Simulation summary

At the r²SCAN level, AgLiNaSb in P6_3mc, No. 186 shows a ρ of 4.898 g/cm3, a mean nearest-neighbour distance of 2.864 Å, a unit-cell edge length a of 4.807 Å, a length of lattice vector c of 8.796 Å, a mean Na–neighbor distance (11 nearest neighbors) of 3.174 Å and a mean Ag–neighbor distance (11 nearest neighbors) of 3.044 Å.

At the SCAN+rVV10 level, CoIr8Ru in P4/m, No. 83 shows a theoretical E_g of 0.00 eV.